Computed values

r2SCAN + T-matrix and Boltzmann transport predicts that Pb on Si's site in 4H-SiC (P63mc) (4H polytype, hexagonal (h) Si site, neutral, 1e20 defects/cm³) (remark: this method missed its lab check) has a lattice thermal conductivity at 300 K (perpendicular to c) of 143 W/(m K) and a lattice thermal conductivity at 300 K (along c) of 125 W/(m K).